First-principles data

formula & system & method & ⁶⁹Ga quadrupole coupling constant [MHz] & Voronoi atomic spin population ρ [electrons] \\
\hline
wurtzite gallium mononitride & Ir on the Ga site (Ir_Ga), charge 0, spin 1, about Cs symmetry, nucleus: Ga with 4 N at 1.91 to 1.95 Å, 3.25 Å from the atom with the most spin, mean of 2 alike & r2SCAN on HSE06 geometries & -4.66 & 0.016 \\
beta-gallium sesquioxide & Fe–Si complex (Fe_Ga–Si_Ga), charge +1, spin 5/2, on the Ga site with 4 O at a mean 1.84 Å and the Ga site with 6 O at a mean 2.00 Å, about Cs symmetry, nucleus: Ga with 4 O at 1.83 to 1.87 Å, 3.34 Å from the atom with the most spin, mean of 2 alike & r2SCAN on HSE06 geometries & 14.9 & 0.006 \\